Simulation summary

When the initial uptake of tetrakis(dimethylamido)zirconium after the inhibitor bis(dimethylamino)dimethylsilane (100 Pa; a full layer wherever it stays) on clean Cu(111) vs. amorphous SiO2 with 4.1 OH/nm² (precursor partial pressure 10 Pa) is calculated with transition-state theory on r2SCAN+rVV10 (no better than guessing on published processes) (remark: this method missed its lab check on sticking probabilities; first steps on ideal surfaces, not a film's selectivity; one patch of a glass that a learned potential made; the slab has a lower form; this approach missed its lab check on selectivity; uptake on Cu(111) may be too high; uptake on SiO2 may be too high), the log10 uptake rate on Cu(111) minus log10 uptake rate on SiO2 at 150 °C is 7.3, the log10 uptake rate on Cu(111) minus log10 uptake rate on SiO2 at 250 °C is 7.7 and the log10 uptake rate on Cu(111) minus log10 uptake rate on SiO2 at 350 °C is 7.8.